Simulation summary

| Compound | Symmetry | System | Functional | Remark | Change in the rigid work of separation per He atom (from the pure crystal's) [eV] | Peak traction (in rigid separation, estimated at r2SCAN's peak opening) [GPa] | Relative change in the peak traction (from the pure crystal's, estimated at r2SCAN's peak opening) [%] |
|---|---|---|---|---|---|---|---|
| Ir | Fm-3m | cleavage through a sheet of interstitial He in the (111) plane, 3.91 He per nm² or 1 per 4 primitive cells of the plane, neutral cell, cut between atomic planes 2.22 Å apart | RPBE on rescaled r2SCAN geometries | not checked against measurements | -3.44 | 18.5 | -50.5 |